DFT results

Task: estimate the DFT-HSE06 result for a (100)-oriented surface of AlCaZn3 in I4mm (4.2 Å thin film).
Answer: work function Φ 3.39 eV

Q: What does DFT-HSE06 give for a (001)-oriented surface of Al5Ga2N7 in C2/m (12.8 Å thin film)?
A: The surface energy per unit area is 1.67 J/m^2.

Task: estimate the DFT-PBEsol result for Ga2Pt2Rh in P-3m1.
Answer: N(E) within ~0.2 eV of EF 0.218 states/eV per atom, G_VRH 66.89 GPa, polycrystalline Young's modulus (Hill) 179.7 GPa, C11 285.5 GPa, C12 145.8 GPa and C13 141.0 GPa

Q: What does PBEsol+U give for a Fe substitutional on Al in rhombohedral AlBiO3 (on 1 of 8 sublattice sites)?
A: The net spin magnetic moment per cell is 5 μ_B and the max. atomic spin moment ms is 4.132 μ_B.

Q: What does DFT-r2SCAN give for a (010)-oriented surface of Hf2Mo3Si4 in P2_1/c (6.7 Å thin film)?
A: The work function Φ is 3.78 eV.

Task: estimate the DFT-PBEsol result for F3HMgRb2 in Immm.
Answer: shear sound speed (polycrystalline) 2.355 km/s and Debye temperature ΘD from the average sound velocity 308.6 K

Q: What does PBEsol+SOC give for LaMoO4 in I4_1/amd?
A: The theoretical band gap is 0.00 eV.

Q: What does DFT-PBEsol give for a neutral Mg-on-Zr antisite (site 2 of 2) in MgZr3 in Pmmn (32-atom cell, Mg-rich)?
A: The defect formation energy is 0.47 eV.

Q: What does HISS give for a neutral Zr-on-Ag antisite in ZrAu6Ag in C2/m (32-atom cell)?
A: The N(E) within ~0.4 eV of EF is 0.322 states/eV per atom.

Task: estimate the DFT-PBEsol result for Pb3SSeTe in C2/m.
Answer: E_form -0.47 eV per atom

Q: What does DFT-r2SCAN give for Al5FeGaY2 in I4mm (remark: doubtful)?
A: The ΔE_mix vs. Fm-3m Y2FeGa6 and Fm-3m Y2FeAl6 is -0.484 meV per atom and the Poisson's ratio from the Hill-averaged bulk and shear moduli is 0.322.

Q: What does DFT-PBEsol give for a (110)-oriented surface of L21 GaNi2Sc (8.4 Å thin film)?
A: The surface energy per unit area is 1.54 J/m^2.

Task: estimate the DFT-HSE06 result for a (010)-oriented surface of GeS5Sc5 in C2/m (7.8 Å thin film) (remark: doubtful: it includes the strain energy of another functional's geometry).
Answer: surface energy per unit area 0.60 J/m^2

Q: What does DFT-r2SCAN give for a neutral N-site vacancy (next to 1 Al, 2 Sc and 3 Y) in AlN8Sc4Y3 in P2 (32 atoms per supercell)?
A: The average outward displacement of the defect's nearest neighbors is 0.073 angstrom and the largest atomic shift in the host crystal is 0.230 angstrom.

Q: What does DFT-PBEsol give for a neutral Co-on-Ru antisite in AlCCo2Ru in P4/mmm (30 atoms per supercell)?
A: The average outward displacement of the defect's nearest neighbors is -0.103 angstrom and the largest atomic shift in the host crystal is 0.103 angstrom.

Task: estimate the SevenNet-l3i5 (machine-learned potential) result for the (110) surface of VHfTaC3 in I4mm (4.4 Å film).
Answer: surface energy per unit area 1.64 J/m^2

Task: estimate the MACE-MPA-0+D3(BJ) (machine-learned potential) result for a S substitutional on O (next to 1 Cd and 5 Mg) in ordered Mg0.75Cd0.25O in Cmmm (on 1 of 16 sublattice sites).
Answer: substitution energy 3.96 eV

Task: estimate the DFT-HSE06 result for the (10-10) surface of Sc3PtGa2Al3 in P-62m (11.5 Å film).
Answer: N(E) within ~0.2 eV of EF 0.447 states/eV per atom

Task: estimate the PET-OMAD-S (machine-learned potential) result for AlAs4Ga3In2Sb2 in P1.
Answer: compression modulus 55 GPa

Q: What does HSE06+D3(BJ) give for a Ga substitutional on Ta in 1T-S2Ta (on 1 of 9 sublattice sites)?
A: The N(E) within ~0.4 eV of EF is 0.321 states/eV per atom.

Task: estimate the DFT-PBEsol result for CaO6SnTe in P312.
Answer: theoretical band gap 2.63 eV

Task: estimate the r2SCAN+rVV10 result for a (001)-oriented surface of NiO6V2 in C2/c (5.3 Å thin film).
Answer: magnetic moment 0.22 μ_B/atom

Task: estimate the MACE-MPA-0 (machine-learned potential) result for GaIn6Mg5 in Immm.
Answer: G_VRH 11.12 GPa, polycrystalline Young's modulus (Hill) 30.49 GPa, Poisson's ratio from the Hill-averaged bulk and shear moduli 0.371, longitudinal sound velocity vl (polycrystalline) 3.230 km/s, shear sound speed (polycrystalline) 1.463 km/s and Debye temperature ΘD from the average sound velocity 171.6 K

Q: What does sX-LDA give for a (110)-oriented surface of GeIn2S in I-42d (4.2 Å thin film) (remark: doubtful: it includes the strain energy of another functional's geometry)?
A: The surface energy per unit area is 0.44 J/m^2.

Q: What does LDA+U give for Ba2MnO6U in Fm-3m?
A: The max. atomic spin moment ms is 4.463 μ_B.

Q: What does HSE06+D3(BJ) give for a two-dimensional structure of FTi in R-3m (2-layer-thick film)?
A: The work function Φ is 3.79 eV.

Q: What does OFR2 give for LaNiRhSn2 in P4/nmm?
A: The N(E) within ~0.2 eV of EF is 0.523 states/eV per atom.

Task: estimate the DFT (LDA) result for the (100) surface of In5P2AsSb2 in Imm2 (6.5 Å film).
Answer: ionization energy 5.09 eV

Task: estimate the rVV10 result for an Al substitutional on Sn in S2Se2SnZr in P-3m1 (on 1 of 4 sublattice sites) (remark: doubtful).
Answer: substitution energy -0.92 eV

Q: What does PBE0 give for a Sb substitutional on Se in Al2MgSe4 in I-42m (on 1 of 20 sublattice sites)?
A: The theoretical width of the largest electronic gap close to EF is 2.052 eV, the theoretical E_LUMO − E_HOMO is 2.052 eV, the net spin magnetic moment per cell is 1 μ_B and the max. atomic spin moment ms is 0.351 μ_B.

Task: estimate the DFT (LDA) result for Ag2Ga2SSe3 in P1 (remark: doubtful: it includes the strain energy of another functional's geometry).
Answer: E_form -0.31 eV per atom

Task: estimate the r2SCAN-L result for NNb3 in Pnma (remark: doubtful: it includes the strain energy of another functional's geometry).
Answer: E_form -0.69 eV per atom